r²SCAN gives orthorhombic Ga₃Mg₂Mn (Cmcm) a formation energy of -0.20 eV per atom.